First-principles data

- Cu$_3$Si (space group Pmmn), (001)-oriented surface, outermost layer 2 Cu, subsurface Si: r2SCAN meta-GGA WF 4.58 eV
- Cu$_2$USi$_2$ (space group I4/mmm), (001)-oriented surface, outermost layer 2 Cu, subsurface Si: r2SCAN meta-GGA WF 4.39 eV
- Rh$_7$Zr$_3$Si$_4$ (space group C2/m), (010)-oriented surface, outermost layer Rh7Zr3Si4, subsurface Rh7Zr3Si4: r2SCAN meta-GGA WF 4.36 eV
- CoPt4 (space group I4/mmm), (101) surface, ending in Co over Pt: r2SCAN meta-GGA WF 4.79 eV
- InNi$_4$Sr$_2$Sb$_3$ (space group P-4m2), (100)-oriented surface, outermost layer SrNi$_2$Sb$_2$, subsurface SrNi$_2$InSb: r2SCAN meta-GGA WF 3.85 eV
- Y$_5$LaSb$_6$ (space group C2/m), (010)-oriented surface, outermost layer Y$_2$Sb$_2$, subsurface LaYSb$_2$: r2SCAN+rVV10 WF 4.04 eV
- perovskite NiLiH$_3$, (111)-oriented surface, outermost layer half a layer of Ni, subsurface LiH$_3$: r2SCAN meta-GGA WF 4.02 eV
- Zr6PdBi2 (space group P-62m), (10-10) surface, ending in Zr over Bi: r2SCAN meta-GGA WF 3.88 eV